Crystal; Symmetry; Method; Remark; Lowest plasmon energy for the electric field along the most conductive direction or averaged over directions [eV]
MgTi3N4; Cmmm; r²SCAN, for the best-conducting or the mean polarisation; above a zero of ε1 at 1.88 eV that is too damped to count; 11.65